Computed values

With DFT-r2SCAN, we obtain for the (211) surface of Mn2WSi (Fm-3m) (no spin) a vacuum work function of 4.29 eV.

With DFT-r2SCAN, we obtain for a (110) slab of tetragonal LuNi4Sn2 (I4/mcm) (nonmagnetic calculation) a vacuum work function of 3.77 eV.

With r²SCAN+rVV10, we obtain for a (001) slab of monoclinic BaSSbSe2 (P21/c) a vacuum work function of 4.35 eV.

With DFT-r2SCAN, we obtain for the (112) surface of Cr2Mn2Ir3Pt (P-4m2) a vacuum work function of 4.84 eV.

Calculations on a (101) slab of tetragonal AlMn2Ru2 (I4/mmm) with DFT-r2SCAN yield a vacuum work function of 3.82 eV.

With DFT-r2SCAN, we obtain for a (100) slab of orthorhombic CuPtTa (Pnma) a vacuum work function of 4.49 eV.

With r²SCAN+rVV10, we obtain for a (110) slab of monoclinic As2CoCrTi2 (P21/m) a vacuum work function of 4.13 eV.

With DFT-r2SCAN, we obtain for a (021) slab of orthorhombic Ru3Si2V (Cmcm) a vacuum work function of 4.44 eV.

With DFT-r2SCAN, we obtain for a (11-20) slab of trigonal Al3CoFe (P3m1) a vacuum work function of 4.55 eV.

With DFT-r2SCAN, we obtain for a (109) slab of tetragonal CoFe6Pt2 (I4/mmm) a vacuum work function of 4.79 eV.

Calculations on a (22-1) slab of monoclinic Al3B8CuMn8 (P2/m) with DFT-r2SCAN yield a vacuum work function of 4.76 eV.

Calculations on the (101) surface of SrAgBi (Pnma) with r²SCAN+rVV10 yield a vacuum work function of 3.79 eV.

Calculations on the (10-10) surface of KBa2RuNb2O9 (P-3m1) with DFT-r2SCAN yield a vacuum work function of 3.75 eV.

Calculations on a (010) slab of orthorhombic Co3Mn2Si (Cmmm) with DFT-r2SCAN yield a vacuum work function of 4.72 eV.

With DFT-PBEsol, we obtain for a (100) slab of orthorhombic Cu3Sn (Pmma) a vacuum work function of 4.57 eV.

With DFT-PBEsol, we obtain for the (210) surface of Mn2NbAl (Fm-3m) a vacuum work function of 4.11 eV.

With r²SCAN+rVV10, we obtain for the (01-12) surface of Cr2Al (P-3m1) a vacuum work function of 4.25 eV.

With DFT-r2SCAN, we obtain for a (02-21) slab of rhombohedral Co3RuY2 (R-3m) a vacuum work function of 3.20 eV.

With DFT-r2SCAN, we obtain for a (01-12) slab of trigonal H7HfY2 (P-3m1) a vacuum work function of 2.32 eV.

Calculations on the (310) surface of Mn3GaN (Pm-3m) with DFT-r2SCAN yield a vacuum work function of 3.97 eV.

With DFT-r2SCAN, we obtain for a (131) slab of orthorhombic B3CoNb2W (Cmcm) a vacuum work function of 4.32 eV.

With r²SCAN+rVV10, we obtain for the (11-22) surface of Ta2MnCo3 (P63/mmc) a vacuum work function of 4.47 eV.

With DFT-r2SCAN, we obtain for a (11-2) slab of monoclinic B6CeFeMn (C2/m) a vacuum work function of 3.45 eV.

Calculations on a (10-17) slab of rhombohedral Bi2S3Sb2 (R-3m) with r²SCAN+rVV10 yield a vacuum work function of 4.31 eV.